DFT results

[DFT (r2SCAN)] Bi at the Σ13 (431)[-111] STGB in bcc Mo, solute swapped for a Mo atom 1.7 Å from the plane of the boundary, one per 1.01 nm² of boundary area (remark: this method missed its lab check): dopant or impurity segregation energy, bulk Mo substitutional site as zero (negative if trapped) = -0.61 eV